DFT results

* rhombohedral Li8CeO6 (R-3), conduction electrons: HSE06 + SOC (remark: The electrons are so heavy that they may hop rather than move in bands, which the calculation assumes) Seebeck coefficient (1e+18 cm⁻³ doping, 600 K) -873 μV K⁻¹, Seebeck coefficient (1e+19 cm⁻³ doping, 600 K) -675 μV K⁻¹, Seebeck coefficient (1e+20 cm⁻³ doping, 600 K) -476 μV K⁻¹, Seebeck coefficient (1e+21 cm⁻³ doping, 600 K) -278 μV K⁻¹